Crystal	Symmetry	Functional	Mean electron effective mass [electron masses]
BaSc2O(BO3)2	R32, No. 155	r2SCAN	0.66
Rb5GaBr6	C2/m, No. 12	r2SCAN+rVV10	1.20
ZnScInSe3	P2_1/m, No. 11	r2SCAN+rVV10	0.74
Tl3Mn2SnF9	P-3m1, No. 164	r2SCAN+U	0.91